hydroxylated (0001) slab of hexagonal La2O3 (OH coverage: 10.0 nm⁻²), surface O atom (bonded to 2 La, and to Si of the adsorbate; 0.1 Å above the adsorbate-free surface's top heavy atom) beside reacted SiCl4 (split into Cl3Si (on O) and Cl (on La)), adsorption density 0.83 nm⁻²
functional: HSE06 ΔSCF on r2SCAN+rVV10 geometries
remark: its lab check passed, but had no case like this; one of several forms of this termination; the surface is metastable, as it has a lower form; the substrate's O line converged slowly; other products may be lower; a little less sure, as it converged slowly
O 1s chemical shift referenced to the substrate's own O 1s line: 2.20 eV

the aqueous cleavage of the Hf-O bond of Hf(OH)3-OAl(OH)2(H2O) (a cluster model of doped or mixed HfO2) by HF2⁻, 3 further explicit waters, etchant at 1 mol/L, a path on which the metal first binds the new group
functional: ωB97M-V/SMD//B3LYP-D4
remark: this method missed its lab check; the metal has fewer neighbors than in many solids, so may react far more easily than its film; the metal may hold too few waters; ωB97M-V's barriers on metals are below measured ones; forms with a further bridge, which can be much lower, were left out
Gibbs free energy barrier at 25 °C (largest rise from the reactants or any preceding minimum): 40.8 kJ mol⁻¹
log₁₀(k_TST/s⁻¹) per bond (25 °C, [etchant] = 1 M): 5.6